Calculated properties

crystal, functional, remark, result
"Ba3As14 (010)/B (11-20), fit 2", r2SCAN+rVV10 with HSE06 band edges, -, valence band offset Ev(Ba3As14) − Ev(B) -0.926 eV; conduction band offset Ec(Ba3As14) − Ec(B) -1.22 eV
OsAl2 (001)/Hg3S2Cl2 (100), r2SCAN+rVV10 with HSE06 band edges, -, valence band offset Ev(OsAl2) − Ev(Hg3S2Cl2) 2.29 eV; conduction band offset Ec(OsAl2) − Ec(Hg3S2Cl2) 0.244 eV
Pbam PbZrO3(001) on F-43m ZnTe(100), r2SCAN+rVV10 with HSE06 band edges, -, valence band offset Ev(PbZrO3) − Ev(ZnTe) -1.41 eV; conduction band offset Ec(PbZrO3) − Ec(ZnTe) 0.0861 eV
LiTaO3 (11-20)/ZrSe3 (001), r2SCAN+rVV10 with HSE06 band edges, -, valence band offset Ev(LiTaO3) − Ev(ZrSe3) -2.12 eV; conduction band offset Ec(LiTaO3) − Ec(ZrSe3) 2.18 eV
P-3m1 SnSe2(0001) on Cmcm Ta3N5(001), r2SCAN+rVV10 with HSE06 band edges, -, valence band offset Ev(SnSe2) − Ev(Ta3N5) -0.654 eV; conduction band offset Ec(SnSe2) − Ec(Ta3N5) -1.62 eV
AlO2H (100)/monoclinic Ga2O3 (100), r2SCAN+rVV10 with HSE06 band edges, -, valence band offset Ev(AlO2H) − Ev(Ga2O3) -0.924 eV; conduction band offset Ec(AlO2H) − Ec(Ga2O3) 2.76 eV
GeS (100)/PbS (111), r2SCAN+rVV10 with HSE06 band edges, -, valence band offset Ev(GeS) − Ev(PbS) -1.07 eV; conduction band offset Ec(GeS) − Ec(PbS) 0.174 eV
rhombohedral MoS2 (0001)/Y2Si2O7 (110), r2SCAN+rVV10 with HSE06 band edges, -, valence band offset Ev(MoS2) − Ev(Y2Si2O7) 2.02 eV; conduction band offset Ec(MoS2) − Ec(Y2Si2O7) -3.19 eV
Y2Si2O7 (110)/InSe (0001) (P6_3/mmc), r2SCAN+rVV10 with HSE06 band edges, -, valence band offset Ev(Y2Si2O7) − Ev(InSe) -1.82 eV; conduction band offset Ec(Y2Si2O7) − Ec(InSe) 3.67 eV
"As2Se3 (010)/WSe2 (0001), fit 2", r2SCAN+rVV10 with HSE06 band edges, -, valence band offset Ev(As2Se3) − Ev(WSe2) -0.494 eV; conduction band offset Ec(As2Se3) − Ec(WSe2) 0.0556 eV
CuBS2 (110)/CuAlTe2 (103), r2SCAN+rVV10 with HSE06 band edges, -, valence band offset Ev(CuBS2) − Ev(CuAlTe2) -0.400 eV; conduction band offset Ec(CuBS2) − Ec(CuAlTe2) 0.226 eV
BeS (110)/KBr (100), r2SCAN+rVV10 with HSE06 band edges, -, valence band offset Ev(BeS) − Ev(KBr) 0.752 eV; conduction band offset Ec(BeS) − Ec(KBr) -0.685 eV
I-42d CuGaTe2(110) on F-43m InAs(110), r2SCAN+rVV10 with HSE06 band edges, -, valence band offset Ev(CuGaTe2) − Ev(InAs) 0.215 eV; conduction band offset Ec(CuGaTe2) − Ec(InAs) 1.12 eV
Ag2ZnSiS4 (010)/Ba2TiO4 (001), r2SCAN+rVV10 with HSE06 band edges, -, valence band offset Ev(Ag2ZnSiS4) − Ev(Ba2TiO4) 0.480 eV; conduction band offset Ec(Ag2ZnSiS4) − Ec(Ba2TiO4) -2.30 eV
TiS2 (0001)/GaAs (100), r2SCAN+rVV10 with HSE06 band edges, -, valence band offset Ev(TiS2) − Ev(GaAs) -0.163 eV; conduction band offset Ec(TiS2) − Ec(GaAs) -0.855 eV
CoCr2O4 (100)/BaO2 (001), r2SCAN+rVV10 with HSE06 band edges, -, valence band offset Ev(CoCr2O4) − Ev(BaO2) -0.0774 eV; conduction band offset Ec(CoCr2O4) − Ec(BaO2) -0.0811 eV
"Li2S (110)/SnO2 (110), fit 2", r2SCAN+rVV10 with HSE06 band edges, -, valence band offset Ev(Li2S) − Ev(SnO2) 1.61 eV; conduction band offset Ec(Li2S) − Ec(SnO2) 3.08 eV
BaS3 (001)/RbBr (100), r2SCAN+rVV10 with HSE06 band edges, -, valence band offset Ev(BaS3) − Ev(RbBr) 0.0797 eV; conduction band offset Ec(BaS3) − Ec(RbBr) -2.83 eV
"ZnSe (110)/BaO (100), fit 2", r2SCAN+rVV10 with HSE06 band edges, -, valence band offset Ev(ZnSe) − Ev(BaO) 0.670 eV; conduction band offset Ec(ZnSe) − Ec(BaO) -0.215 eV
Pnma Sb2S3(100) on P4/nmm SrHCl(001), r2SCAN+rVV10 with HSE06 band edges, -, valence band offset Ev(Sb2S3) − Ev(SrHCl) 1.12 eV; conduction band offset Ec(Sb2S3) − Ec(SrHCl) -2.13 eV
Cu2CdGeSe4 (001)/ZnSe (100), r2SCAN+rVV10 with HSE06 band edges, -, valence band offset Ev(Cu2CdGeSe4) − Ev(ZnSe) -0.0302 eV; conduction band offset Ec(Cu2CdGeSe4) − Ec(ZnSe) -1.54 eV
BaAl2Te4 (100)/MoSe2 (0001), r2SCAN+rVV10 with HSE06 band edges, -, valence band offset Ev(BaAl2Te4) − Ev(MoSe2) -0.428 eV; conduction band offset Ec(BaAl2Te4) − Ec(MoSe2) 0.182 eV
"BP (100)/CuInTe2 (001), fit 2", r2SCAN+rVV10 with HSE06 band edges, -, valence band offset Ev(BP) − Ev(CuInTe2) -0.0876 eV; conduction band offset Ec(BP) − Ec(CuInTe2) 1.03 eV
"Cu2O (110)/Sr3SiO (001), fit 2", r2SCAN+rVV10 with HSE06 band edges, -, valence band offset Ev(Cu2O) − Ev(Sr3SiO) -1.80 eV; conduction band offset Ec(Cu2O) − Ec(Sr3SiO) -0.528 eV
C2/c MgGeO3(11-1) on Cmc21 Rb2S3(110), r2SCAN+rVV10 with HSE06 band edges, -, valence band offset Ev(MgGeO3) − Ev(Rb2S3) -1.57 eV; conduction band offset Ec(MgGeO3) − Ec(Rb2S3) 0.617 eV
PbZrO3 (100)/LaScO3 (001), r2SCAN+rVV10 with HSE06 band edges, -, valence band offset Ev(PbZrO3) − Ev(LaScO3) 1.91 eV; conduction band offset Ec(PbZrO3) − Ec(LaScO3) -0.399 eV
Pnma Sb2S3(100) on P42/mnm ZnF2(100), r2SCAN+rVV10 with HSE06 band edges, -, valence band offset Ev(Sb2S3) − Ev(ZnF2) 3.22 eV; conduction band offset Ec(Sb2S3) − Ec(ZnF2) -1.15 eV
AlInAs2 (100) [zincblende (110)]/MgF2 (110), r2SCAN+rVV10 with HSE06 band edges, -, valence band offset Ev(AlInAs2) − Ev(MgF2) 6.23 eV; conduction band offset Ec(AlInAs2) − Ec(MgF2) -2.01 eV
BaTe2 (112)/tetragonal BaTiO3 (110), r2SCAN+rVV10 with HSE06 band edges, -, valence band offset Ev(BaTe2) − Ev(BaTiO3) 2.89 eV; conduction band offset Ec(BaTe2) − Ec(BaTiO3) 0.684 eV
KErS2 (0001)/Ta3N5 (001), r2SCAN+rVV10 with HSE06 band edges, 4f levels left out, valence band offset Ev(KErS2) − Ev(Ta3N5) 0.151 eV; conduction band offset Ec(KErS2) − Ec(Ta3N5) 1.12 eV
"Si (110)/SrMg2As2 (0001), fit 2", r2SCAN+rVV10 with HSE06 band edges, -, valence band offset Ev(Si) − Ev(SrMg2As2) 0.210 eV; conduction band offset Ec(Si) − Ec(SrMg2As2) -0.532 eV
Cs2S (001)/AgGaS2 (110), r2SCAN+rVV10 with HSE06 band edges, -, valence band offset Ev(Cs2S) − Ev(AgGaS2) 0.447 eV; conduction band offset Ec(Cs2S) − Ec(AgGaS2) 1.39 eV